First-principles data

wurtzite AlN with Lu on 8.33% of the cation sites ((0001) film at -3% biaxial strain, one quasi-random Al44Lu4N48 cell, single domain) was studied in PBEsol (remark: not checked against measurements), where its elastic constant C11 equals 385 GPa, its elastic constant C12 equals 172 GPa, its elastic constant C13 equals 123 GPa, its elastic constant C33 equals 381 GPa and its elastic constant C44 equals 86 GPa.

Within r²SCAN, wurtzite AlN co-doped with Mg (16.7% of cation sites) and Si (16.7% of cation sites) ((0001) monodomain film, in-plane biaxial strain -3%, a single quasi-random Al32Mg8Si8N48 configuration) (remark: not checked against measurements) is found to have an elastic constant C11 of 431 GPa, an elastic constant C12 of 175 GPa, an elastic constant C13 of 108 GPa, an elastic constant C33 of 426 GPa and an elastic constant C44 of 101 GPa.

wurtzite AlN doped with 16.7% Lu on the cation sites (0 GPa, Al40Lu8N48 quasirandom supercell, single configuration, one polar domain) was studied in PBEsol (remark: not checked against measurements), where its elastic constant C11 equals 314 GPa, its elastic constant C12 equals 138 GPa, its elastic constant C13 equals 120 GPa, its elastic constant C33 equals 266 GPa and its elastic constant C44 equals 95 GPa.

wurtzite Al0.67Sc0.33N with B on 16.7% of the cation sites ((0001) film at +3% biaxial strain, one quasi-random Al24Sc16B8N48 cell, single domain) was studied in LDA (remark: not checked against measurements), where its elastic constant C11 equals 241 GPa, its elastic constant C12 equals 126 GPa, its elastic constant C13 equals 123 GPa, its elastic constant C33 equals 158 GPa and its elastic constant C44 equals 111 GPa.

Within r2SCAN+rVV10, wurtzite GaN with Zn on 33.3% of the cation sites and Ta on 16.7% of the cation sites (stress-free, one quasi-random Ga24Zn16Ta8N48 cell, single domain) (remark: not checked against measurements) is found to have an elastic constant C11 of 281 GPa, an elastic constant C12 of 131 GPa, an elastic constant C13 of 106 GPa, an elastic constant C33 of 253 GPa and an elastic constant C44 of 69 GPa.

Pca2₁ HfO2 with Ga on 12.5% and Nb on 12.5% of the cation sites (fully relaxed (zero stress), one Hf24Ga4Nb4O64 SQS realization, single ferroelectric domain, Voigt axes 1 ∥ long lattice vector and 3 ∥ P counted from fluorite) was studied in PBEsol (remark: not checked against measurements), where its elastic constant C11 equals 255 GPa, its elastic constant C22 equals 352 GPa, its elastic constant C33 equals 369 GPa, its elastic constant C23 equals 122 GPa, its elastic constant C13 equals 71 GPa and its elastic constant C12 equals 91 GPa.

Pca2₁ HfO2 with La on 3.12% and Ta on 3.12% of the cation sites (fully relaxed (zero stress), one Hf30LaTaO64 SQS realization, single ferroelectric domain, Voigt axes 1 ∥ long lattice vector and 3 ∥ P counted from fluorite) was studied in LDA (remark: not checked against measurements), where its elastic constant C11 equals 411 GPa, its elastic constant C22 equals 411 GPa, its elastic constant C33 equals 387 GPa, its elastic constant C23 equals 141 GPa, its elastic constant C13 equals 131 GPa and its elastic constant C12 equals 169 GPa.

Within LDA, wurtzite GaN co-doped with Zn (12.5% of cation sites) and Hf (12.5% of cation sites) (0 GPa, Ga36Zn6Hf6N48 quasirandom supercell, single configuration, one polar domain) (remark: not checked against measurements) is found to have an elastic constant C11 of 316 GPa, an elastic constant C12 of 142 GPa, an elastic constant C13 of 120 GPa, an elastic constant C33 of 294 GPa and an elastic constant C44 of 80 GPa.

wurtzite Al0.75Sc0.25N doped with 8.33% In on the cation sites (0 GPa, Al32Sc12In4N48 quasirandom supercell, single configuration, one polar domain) was studied in PBEsol (remark: not checked against measurements), where its elastic constant C11 equals 295 GPa, its elastic constant C12 equals 140 GPa, its elastic constant C13 equals 124 GPa, its elastic constant C33 equals 230 GPa and its elastic constant C44 equals 89 GPa.

ZrO2 (polar orthorhombic Pca2₁) doped with Al on 6.25% of the cation sublattice and charge-balanced by vacancies on 1.56% of O sites ((001) film, +1% biaxial strain, Zr30Al2O63 SQS cell, single domain, axis 1 = long axis, axis 3 ∥ P (fluorite reference)) was studied in LDA (remark: not checked against measurements), where its elastic constant C11 equals 303 GPa, its elastic constant C22 equals 373 GPa, its elastic constant C33 equals 372 GPa, its elastic constant C23 equals 127 GPa, its elastic constant C13 equals 102 GPa and its elastic constant C12 equals 115 GPa.

Within r2SCAN+rVV10, HfO2 (polar orthorhombic Pca2₁) doped with La on 6.25% of the cation sublattice and charge-balanced by vacancies on 1.56% of O sites ((111) film, -3% biaxial strain, Hf30La2O63 SQS cell, single domain, axis 1 = long axis, axis 3 ∥ P (fluorite reference)) (remark: not checked against measurements) is found to have an elastic constant C11 of 419 GPa, an elastic constant C22 of 388 GPa, an elastic constant C33 of 393 GPa, an elastic constant C23 of 135 GPa, an elastic constant C13 of 143 GPa and an elastic constant C12 of 172 GPa.

wurtzite GaN co-doped with Zn (12.5% of cation sites) and Mo (4.17% of cation sites) (0 GPa, Ga40Zn6Mo2N48 quasirandom supercell, single configuration, one polar domain) was studied in r²SCAN (remark: not checked against measurements), where its elastic constant C11 equals 326 GPa, its elastic constant C12 equals 128 GPa, its elastic constant C13 equals 95 GPa, its elastic constant C33 equals 342 GPa and its elastic constant C44 equals 85 GPa.

Within PBEsol, HfO2 (polar orthorhombic Pca2₁) doped with Y on 12.5% of the cation sublattice and charge-balanced by vacancies on 3.12% of O sites ((111) film, 0% biaxial strain, Hf28Y4O62 SQS cell, single domain, axis 1 = long axis, axis 3 ∥ P (fluorite reference)) (remark: not checked against measurements) is found to have an elastic constant C11 of 327 GPa, an elastic constant C22 of 372 GPa, an elastic constant C33 of 375 GPa, an elastic constant C23 of 129 GPa, an elastic constant C13 of 111 GPa and an elastic constant C12 of 141 GPa.

wurtzite AlN co-doped with Mg (4.17% of cation sites) and Ta (2.08% of cation sites) (0 GPa, Al45Mg2TaN48 quasirandom supercell, single configuration, one polar domain) was studied in r2SCAN+rVV10 (remark: not checked against measurements), where its elastic constant C11 equals 389 GPa, its elastic constant C12 equals 139 GPa, its elastic constant C13 equals 110 GPa, its elastic constant C33 equals 354 GPa and its elastic constant C44 equals 117 GPa.

Within r2SCAN+rVV10, ZrO2 (polar orthorhombic Pca2₁) doped with Er on 12.5% of the cation sublattice and charge-balanced by vacancies on 3.12% of O sites (fully relaxed (zero stress), one Zr28Er4O62 SQS realization, single ferroelectric domain, Voigt axes 1 ∥ long lattice vector and 3 ∥ P counted from fluorite) (remark: not checked against measurements; a more distorted form of the stress-free polar phase is lower) is found to have an elastic constant C11 of 344 GPa, an elastic constant C22 of 365 GPa, an elastic constant C33 of 375 GPa, an elastic constant C23 of 132 GPa, an elastic constant C13 of 119 GPa and an elastic constant C12 of 146 GPa.

Hf0.5Zr0.5O2 (polar orthorhombic Pca2₁) doped with Mg on 3.12% of the cation sublattice and charge-balanced by vacancies on 1.56% of O sites ((001) film, +2% biaxial strain, Zr16Hf15MgO63 SQS cell, single domain, axis 1 = long axis, axis 3 ∥ P (fluorite reference)) was studied in PBEsol (remark: not checked against measurements), where its elastic constant C11 equals 250 GPa, its elastic constant C22 equals 347 GPa, its elastic constant C33 equals 340 GPa, its elastic constant C23 equals 106 GPa, its elastic constant C13 equals 74 GPa and its elastic constant C12 equals 77 GPa.

HfO2 (polar orthorhombic Pca2₁) doped with Ca on 3.12% of the cation sublattice and charge-balanced by vacancies on 1.56% of O sites ((111) film, +2% biaxial strain, Hf31CaO63 SQS cell, single domain, axis 1 = long axis, axis 3 ∥ P (fluorite reference)) was studied in r²SCAN (remark: not checked against measurements), where its elastic constant C11 equals 269 GPa, its elastic constant C22 equals 377 GPa, its elastic constant C33 equals 379 GPa, its elastic constant C23 equals 113 GPa, its elastic constant C13 equals 68 GPa and its elastic constant C12 equals 98 GPa.

Within HSE06, HfO2 (polar orthorhombic Pca2₁) doped with Pb on 3.12% of the cation sublattice and charge-balanced by vacancies on 1.56% of O sites (fully relaxed (zero stress), one Hf31PbO63 SQS realization, single ferroelectric domain, Voigt axes 1 ∥ long lattice vector and 3 ∥ P counted from fluorite) (remark: not checked against measurements) is found to have an elastic constant C11 of 359 GPa, an elastic constant C22 of 391 GPa, an elastic constant C33 of 391 GPa, an elastic constant C23 of 123 GPa, an elastic constant C13 of 98 GPa and an elastic constant C12 of 131 GPa.

Within PBEsol, wurtzite AlN with Mg on 16.7% of the cation sites and Ti on 16.7% of the cation sites ((0001) film at -3% biaxial strain, one quasi-random Al32Mg8Ti8N48 cell, single domain) (remark: not checked against measurements) is found to have an elastic constant C11 of 344 GPa, an elastic constant C12 of 164 GPa, an elastic constant C13 of 124 GPa, an elastic constant C33 of 323 GPa and an elastic constant C44 of 76 GPa.

Within LDA, wurtzite ZnO with Hf on 2.08% of the cation sites and compensating vacancies on 2.08% of the cation sites (stress-free, one quasi-random Zn46HfO48 cell, single domain) (remark: not checked against measurements) is found to have an elastic constant C11 of 207 GPa, an elastic constant C12 of 131 GPa, an elastic constant C13 of 112 GPa, an elastic constant C33 of 203 GPa and an elastic constant C44 of 36 GPa.

Within LDA, wz-Al0.75Sc0.25N with O impurities on 6.25% of anion lattice sites, compensated by vacancies on 2.08% of cation lattice sites ((0001) monodomain film, in-plane biaxial strain +2%, a single quasi-random Al35Sc12N45O3 configuration) (remark: not checked against measurements) is found to have an elastic constant C11 of 294 GPa, an elastic constant C12 of 134 GPa, an elastic constant C13 of 124 GPa, an elastic constant C33 of 180 GPa and an elastic constant C44 of 110 GPa.

Within HSE06, wurtzite AlN doped with 4.17% Fe on the cation sites (0 GPa, Al46Fe2N48 quasirandom supercell, single configuration, one polar domain) (remark: not checked against measurements) is found to have an elastic constant C11 of 399 GPa, an elastic constant C12 of 141 GPa, an elastic constant C13 of 112 GPa, an elastic constant C33 of 374 GPa and an elastic constant C44 of 120 GPa.

Hf0.5Zr0.5O2 (polar orthorhombic Pca2₁) doped with Sc on 12.5% of the cation sublattice and charge-balanced by vacancies on 3.12% of O sites ((111) film, +2% biaxial strain, Hf14Zr14Sc4O62 SQS cell, single domain, axis 1 = long axis, axis 3 ∥ P (fluorite reference)) was studied in r²SCAN (remark: not checked against measurements; the polar phase is strongly distorted), where its elastic constant C11 equals 234 GPa, its elastic constant C22 equals 360 GPa, its elastic constant C33 equals 359 GPa, its elastic constant C23 equals 102 GPa, its elastic constant C13 equals 49 GPa and its elastic constant C12 equals 80 GPa.

wurtzite GaN co-doped with Mg (25% of cation sites) and Ti (25% of cation sites) (0 GPa, Ga24Mg12Ti12N48 quasirandom supercell, single configuration, one polar domain) was studied in LDA (remark: not checked against measurements), where its elastic constant C11 equals 281 GPa, its elastic constant C12 equals 136 GPa, its elastic constant C13 equals 120 GPa, its elastic constant C33 equals 244 GPa and its elastic constant C44 equals 74 GPa.

Within r²SCAN, wurtzite Al0.67Sc0.33N with Ga on 8.33% of the cation sites ((0001) film at +1% biaxial strain, one quasi-random Al28Sc16Ga4N48 cell, single domain) (remark: not checked against measurements) is found to have an elastic constant C11 of 299 GPa, an elastic constant C12 of 141 GPa, an elastic constant C13 of 128 GPa, an elastic constant C33 of 191 GPa and an elastic constant C44 of 106 GPa.

polar Pca2₁ HfO2 with anion-site N at 3.12% and charge-compensating O vacancies at 1.56% of the O sites (Hf32O61N2 supercell, +2% biaxial strain in the (111) film plane, monodomain, long axis in direction 1 and fluorite-referenced polarization in direction 3) was studied in LDA (remark: not checked against measurements), where its elastic constant C11 equals 365 GPa, its elastic constant C22 equals 394 GPa, its elastic constant C33 equals 398 GPa, its elastic constant C23 equals 128 GPa, its elastic constant C13 equals 108 GPa and its elastic constant C12 equals 136 GPa.

wurtzite-phase Al0.75Sc0.25N in which 2.08% vacancies on the cation sublattice are compensated by 2.08% vacancies on the nitrogen sublattice (0 GPa, Al35Sc12N47 quasirandom supercell, single configuration, one polar domain) was studied in r²SCAN, where its elastic constant C11 equals 308 GPa, its elastic constant C12 equals 142 GPa, its elastic constant C13 equals 115 GPa, its elastic constant C33 equals 211 GPa and its elastic constant C44 equals 101 GPa.

cation-deficient wurtzite Al0.75Sc0.25N with 2.08% of cation sites vacant to compensate Si on 6.25% of cation sites ((0001) monodomain film, in-plane biaxial strain -2%, a single quasi-random Al32Sc12Si3N48 configuration) was studied in PBEsol (remark: not checked against measurements), where its elastic constant C11 equals 323 GPa, its elastic constant C12 equals 159 GPa, its elastic constant C13 equals 120 GPa, its elastic constant C33 equals 266 GPa and its elastic constant C44 equals 80 GPa.

wurtzite Al0.75Sc0.25N co-doped with Mg (4.17% of cation sites) and Hf (4.17% of cation sites) (0 GPa, Al32Sc12Hf2Mg2N48 quasirandom supercell, single configuration, one polar domain) was studied in HSE06 (remark: not checked against measurements), where its elastic constant C11 equals 315 GPa, its elastic constant C12 equals 146 GPa, its elastic constant C13 equals 131 GPa, its elastic constant C33 equals 223 GPa and its elastic constant C44 equals 103 GPa.

Within LDA, wurtzite Al0.67Sc0.33N with B on 8.33% of the cation sites (stress-free, one quasi-random Al28Sc16B4N48 cell, single domain) (remark: not checked against measurements) is found to have an elastic constant C11 of 299 GPa, an elastic constant C12 of 158 GPa, an elastic constant C13 of 131 GPa, an elastic constant C33 of 177 GPa and an elastic constant C44 of 98 GPa.

Within PBEsol, wurtzite Al0.83Sc0.17N doped with 8.33% La on the cation sites (0 GPa, Al36Sc8La4N48 quasirandom supercell, single configuration, one polar domain) (remark: not checked against measurements) is found to have an elastic constant C11 of 269 GPa, an elastic constant C12 of 139 GPa, an elastic constant C13 of 115 GPa, an elastic constant C33 of 232 GPa and an elastic constant C44 of 79 GPa.

Hf0.5Zr0.5O2 (polar orthorhombic Pca2₁) doped with Cr on 12.5% of the cation sublattice and charge-balanced by vacancies on 3.12% of O sites (fully relaxed (zero stress), one Hf14Zr14Cr4O62 SQS realization, single ferroelectric domain, Voigt axes 1 ∥ long lattice vector and 3 ∥ P counted from fluorite) was studied in r2SCAN+rVV10 (remark: not checked against measurements), where its elastic constant C11 equals 321 GPa, its elastic constant C22 equals 372 GPa, its elastic constant C33 equals 342 GPa, its elastic constant C23 equals 121 GPa, its elastic constant C13 equals 93 GPa and its elastic constant C12 equals 133 GPa.